Computed values

Calculations on the band of the Si-O stretch of OH bonded to Hf and Si (one mode per cell) at the reacting site before the step O-Hf(OMe)3* + H2S → O-Hf(OMe)2(SH)* + MeOH (earlier: Hf(OMe)4 monomer binds at O-H and loses OMe as MeOH) on α-cristobalite SiO₂(101) surface with 4.9 single silanol groups per nm² (1.6 nm² cell) with PBEsol (remark: such values missed their lab check in r2SCAN+rVV10) yield an ω_harm of 836 cm^-1.